[r²SCAN] ThRh2B2C [#139]: volume = 12.7 Å³/atom
[r²SCAN] AgI [#216]: mean electron effective mass = 0.22 m_e; vs experimental value: AgI (phase not stated): electron mass = 0.53 m_e (weighted average over directions)
[r²SCAN] half-Heusler TaCoSb: density = 11.54 g/cm³, cohesive energy = 5.16 eV/atom, states at Fermi level = 0.95 per eV per atom
[a learned potential, quasi-harmonic to first order, on a structure that the potential relaxed and DFT didn't] ordered Cu2As0.5P0.5 [#123]: thermal expansion along c at 300 K by a learned potential = 8.8 10⁻⁶/K
[r²SCAN] Zn2In(BO3)Cl2 [#155]: net magnetic moment = 0.00 μB/atom
[r2SCAN+rVV10] Li2HgSiTe4 [#121], gap: HSE06, wavelength: 2000, thickness: 500: computed Kane energy of the transition across the least direct gap = 3.29 eV
[a learned potential, Reuss's bound at 300 K, on a structure that the potential relaxed and DFT didn't] Nb3Co2B6 [C2/m]: Reuss bulk modulus at 300 K by a learned potential = 274.2 GPa
[HSE] NaSnP [#186]: computed least direct gap = 1.73 eV
[r²SCAN] BiBr3 [P21/c]: electronic permittivity = 4.97
[r2SCAN, of the electrons alone, at long wavelengths] RhVO4 [#109]: birefringence = 0.204, refractive index = 3.971
[GGA-PBEsol] Ca2Al5Si [P4/mmm]: volume = 18.8 Å³/atom
[r²SCAN] Co2Ir7C [#164]: net magnetic moment = 0.00 μB/atom
[GGA-PBEsol] Ba2PtIrN2 [#123]: formation energy = -0.66 eV/atom
[GGA-PBEsol] CsLi2BN2 [#139] (remark: without LO-TO splitting): highest zone-center phonon frequency = 1636 cm-1
[r²SCAN] NaMgCoH6 [F-43m]: formation energy = -0.30 eV/atom
[r²SCAN] Sr3O(O2)2 [#12]: volume = 14.9 Å³/atom